{"formula": "amorphous HfO2 with 6.7 F per nm²", "case": "reaction MoO2Cl2 → MoO2Cl* + Cl* (with one of the surface's O pulled off it and onto the Mo in the product's settled form), 1.19 nm² cell, gas at 10 Pa", "xc": "transition-state theory on optB88-vdW//r²SCAN+rVV10", "remark": "r2SCAN+rVV10 missed its lab check on sticking probabilities; includes a rearrangement of the surface; one patch of a glass that a learned potential made; the slab has a lower form", "Arrhenius E_a of the reaction from the adsorbed state at 250 °C [eV]": 0.53, "log10[k(250 °C)/s⁻¹] for the adsorbed precursor state reacting": 7.8, "log10 of the one-way (forward) rate per site in s⁻¹ at 250 °C, with no reverse reaction": 4.2}
{"formula": "bare TiN(100) surface", "case": "reaction [C6H4N3]* + Mo(CO)6 → [C6H4N3]Mo(CO)5* + CO at a full inhibitor layer of benzotriazole (bound by benzotriazole → C6H4N3* + ½ H2; 5.0 per nm²), 1.78 nm² cell, gas at 10 Pa", "xc": "transition-state theory on r²SCAN+rVV10", "remark": "not checked against measurements; from a constrained structure, not a true saddle; with estimated vibrations", "Arrhenius E_a of the reaction from the adsorbed state at 250 °C [eV]": 6.35, "log10 of the pre-exponential factor for the reaction from the adsorbed state in s⁻¹ at 250 °C": 10.6, "log10[k(250 °C)/s⁻¹] for the adsorbed precursor state reacting": -50.6, "log10 of the reaction probability per impingement at T = 250 °C": -64.3}
{"formula": "amorphous SiO2 with 4.1 OH/nm²", "case": "reaction Mo(CO)6 → Mo(CO)5* + CO at a full inhibitor layer of (dimethylamino)dimethyl(octyl)silane (bound by SiMe2(nOct)(NMe2) + H* → SiC10H23* + C2H7N; 2.8 per nm²), 1.45 nm² cell, gas at 10 Pa", "xc": "transition-state theory on ωB97M-V//r²SCAN+rVV10", "remark": "not checked against measurements; a higher saddle may lie on the way; an unconfirmed saddle; one patch of a glass that a learned potential made; the slab has a lower form; with estimated vibrations", "Arrhenius E_a of the reaction from the adsorbed state at 250 °C [eV]": 2.59, "log10[k(250 °C)/s⁻¹] for the adsorbed precursor state reacting": -12.8, "log10 of the reverse rate constant in s⁻¹ at 250 °C": 10.6, "log10 of the reaction probability per impingement at T = 250 °C": -22.3}